{"compound": "Rb2SrPaTe4", "space_group": "P2/m", "method": "r2SCAN+rVV10 shifted to the HSE06 gap", "refractive index at long wavelengths": 2.24, "electronic permittivity": 5.00, "refractive index at 589 nm": 2.39, "birefringence at long wavelengths": 0.122, "birefringence at 589 nm": 0.197, "onset of direct absorption at 1 per μm [eV]": 3.17}
{"compound": "CaZr(PO4)2", "space_group": "C2/m", "method": "r2SCAN shifted to the HSE06 gap", "refractive index at long wavelengths": 1.70, "electronic permittivity": 2.88, "refractive index at 589 nm": 1.72, "birefringence at long wavelengths": 0.051, "birefringence at 589 nm": 0.055, "Abbe number": 53}
{"compound": "BaAg2GeSe4", "space_group": "I222", "method": "r2SCAN+rVV10 shifted to the HSE06 gap", "refractive index at long wavelengths": 2.64, "electronic permittivity": 6.98, "refractive index at 589 nm": 2.92, "birefringence at long wavelengths": 0.188, "birefringence at 589 nm": 0.255, "onset of direct absorption at 1 per μm [eV]": 2.24}
{"compound": "BaLaCuSe2S", "space_group": "Cmcm", "method": "r2SCAN+rVV10 shifted to the HSE06 gap", "refractive index at long wavelengths": 2.51, "electronic permittivity": 6.28, "refractive index at 589 nm": 2.69, "birefringence at long wavelengths": 0.067, "birefringence at 589 nm": 0.068, "onset of direct absorption at 1 per μm [eV]": 2.59}
{"compound": "CeAuBr6", "space_group": "C2/m", "method": "r2SCAN+rVV10 shifted to the HSE06 gap", "refractive index at long wavelengths": 2.48, "electronic permittivity": 6.14, "refractive index at 589 nm": 2.29, "birefringence at long wavelengths": 0.726, "birefringence at 589 nm": 0.491, "onset of direct absorption at 1 per μm [eV]": 1.17}
{"compound": "Na4Ni7(PO4)6", "space_group": "Cm", "method": "r2SCAN+U shifted to the HSE06 gap", "refractive index at long wavelengths": 1.68, "electronic permittivity": 2.83, "refractive index at 589 nm": 1.70, "birefringence at long wavelengths": 0.037, "birefringence at 589 nm": 0.039, "Abbe number": 54}
{"compound": "Li4PtTiO6", "space_group": "C2", "method": "r2SCAN shifted to the HSE06 gap", "refractive index at long wavelengths": 2.17, "electronic permittivity": 4.71, "refractive index at 589 nm": 2.24, "birefringence at long wavelengths": 0.150, "birefringence at 589 nm": 0.175, "Abbe number": 22}
{"compound": "NaPdPtO4", "space_group": "Imma", "method": "r2SCAN shifted to the HSE06 gap", "refractive index at long wavelengths": 2.50, "electronic permittivity": 6.25, "refractive index at 589 nm": 2.91, "birefringence at long wavelengths": 0.143, "birefringence at 589 nm": 0.481, "onset of direct absorption at 1 per μm [eV]": 2.27}
{"compound": "NiMnO(BO3)", "space_group": "Pc", "method": "r2SCAN+U shifted to the HSE06 gap", "refractive index at long wavelengths": 2.06, "electronic permittivity": 4.25, "refractive index at 589 nm": 2.22, "birefringence at long wavelengths": 0.214, "birefringence at 589 nm": 0.315, "onset of direct absorption at 1 per μm [eV]": 2.35}
{"compound": "Zn3Fe2O7", "space_group": "Cmc21", "method": "r2SCAN+U shifted to the HSE06 gap", "refractive index at long wavelengths": 2.99, "electronic permittivity": 8.91, "refractive index at 589 nm": 3.88, "birefringence at long wavelengths": 0.366, "birefringence at 589 nm": 0.715, "onset of direct absorption at 1 per μm [eV]": 1.62}
{"compound": "MgSbF5", "space_group": "P2_1/c", "method": "r2SCAN shifted to the HSE06 gap", "refractive index at long wavelengths": 1.59, "electronic permittivity": 2.53, "refractive index at 589 nm": 1.61, "birefringence at long wavelengths": 0.038, "birefringence at 589 nm": 0.041, "Abbe number": 42}
{"compound": "FeSeS", "space_group": "Pmn2_1", "method": "r2SCAN shifted to the HSE06 gap", "refractive index at long wavelengths": 3.61, "electronic permittivity": 13.0, "refractive index at 589 nm": 4.16, "birefringence at long wavelengths": 0.376, "birefringence at 589 nm": 0.542, "onset of direct absorption at 1 per μm [eV]": 2.57}